Ta₂RuFe₃ in P6₃/mmc | MACE-MPA-0 (machine-learned potential) (remark: without LO-TO splitting) | ω_max(Γ) 255 cm-1
TaNb₂VN₄ in P6̄m2 | PBEsol (remark: without LO-TO splitting) | ω_max(Γ) 639 cm-1
MnFe₂Co in P6̄m2 | SevenNet-l3i5 (machine-learned potential) (remark: without LO-TO splitting) | ω_max(Γ) 219 cm-1
beta-Co2As2O7 in C2/m | PET-OMat-S (machine-learned potential) (remark: without LO-TO splitting) | ω_max(Γ) 934 cm-1
BaCa₂Br₆ in P3̄1m | PET-OMat-S (machine-learned potential) (remark: without LO-TO splitting) | ω_max(Γ) 198 cm-1
Cs2Ge3Te5 in C2/m | PBEsol (remark: without LO-TO splitting) | ω_max(Γ) 200 cm-1
SnGe₄C in Cm | PBEsol (remark: without LO-TO splitting) | ω_max(Γ) 606 cm-1
Co2AgSn4 in R-3m | PET-OMat-S (machine-learned potential) (remark: without LO-TO splitting) | ω_max(Γ) 196 cm-1
Fe₂CoNi₄ in R3m | PBEsol (remark: without LO-TO splitting) | ω_max(Γ) 309 cm-1
V₂Pd₅ in C2/c | MEAM (force field) (remark: without LO-TO splitting) | ω_max(Γ) 254 cm-1
RbBeF₃ in P2₁2₁2₁ | PBEsol (remark: without LO-TO splitting) | ω_max(Γ) 926 cm-1
In₂TeS in Pmn2₁ | PBEsol (remark: without LO-TO splitting) | ω_max(Γ) 284 cm-1
Cu₂InSeS₂ in Cc | PET-OMAD-S (machine-learned potential) (remark: without LO-TO splitting) | ω_max(Γ) 316 cm-1
PbCuF₄ in C2/m | PBEsol (remark: without LO-TO splitting) | ω_max(Γ) 450 cm-1
YSc₂CuAl₃Ge₂ in Amm2 | PET-MAD-S 1.6 (machine-learned potential) (remark: without LO-TO splitting) | ω_max(Γ) 345 cm-1
SrAl₂Te₄ in P4/nbm | PBEsol (remark: without LO-TO splitting) | ω_max(Γ) 362 cm-1